First-principles data

Calculations on SnGa2In(101) surface in P4/nmm (8.2 Å film) with PBEsol yield a γ_surf of 0.4 J/m^2. With PET-MAD-S 1.6 (machine-learned potential), we obtain for Cd5S4Te(100) surface in I-4m2 (6.3 Å film) a γ_surf of 0.4 J/m^2. Calculations on the (100) surface of V5Pd7 in C2/m (12.2 Å film) with HSE06 (remark: doubtful: it includes the strain energy of another functional's geometry) yield a γ_surf of 2.1 J/m^2. Calculations on Ga6PdPtBa2(11-20) surface in R-3m (6.5 Å film) with PBEsol yield a γ_surf of 0.9 J/m^2.